We ran DFT (PBEsol) on BaHgAsF (P4/nmm, No. 129) and found that its shear modulus (Hill average) is 17.01 GPa, its Young's modulus (Hill average) is 45.91 GPa, its elastic constant C11 is 102.0 GPa, its elastic constant C12 is 32.09 GPa, its elastic constant C13 is 37.28 GPa and its elastic constant C33 is 57.14 GPa.